Simulation summary

Crystal & Symmetry & System & Method & Remark & Result \\
\hline
Mg₂SiSe₆S & - & 2D sheet, biaxially strained in plane by -1.5% & DFT (PBE) & doubtful: the cells may differ in a second way, such as a distortion that only some of them made, so their differences needn't come from the stated change & mean distance to the nearest neighbour 2.350 Å; height between the outermost atoms 3.433 Å; shortest distance from Si to its first shell of neighbours 2.253 Å; longest distance from Si to its first shell of neighbours 2.352 Å \\
Hg₂SSe & Cm & - & PET-OMat-S (machine-learned potential) & - & volume 28.9 Å³/atom \\